{"compound": "RbCrO2", "space_group": "R-3m", "method": "HSE06", "computed band gap [eV]": 4.21}
{"compound": "CaVO3", "space_group": "C2/c", "method": "r²SCAN+U", "formation energy [eV/atom]": -2.94}